{"formula": "hexagonal WNbAlN3", "sg": "P-62m, #189", "xc": "PBEsol", "DOS near EF (about ±0.4 eV) [states/eV per atom]": 0.284}
{"formula": "Pd5Pb3", "sg": "Pbam", "xc": "PBE", "crystal density [g cm⁻³]": 12.23, "mean nearest-neighbour distance [angstrom]": 2.794, "cell parameter a [angstrom]": 5.841, "unit-cell parameter b [angstrom]": 11.17, "cell parameter along the c axis [angstrom]": 4.804, "Pb-site bond length averaged over the 12 nearest neighbours [angstrom]": 3.116}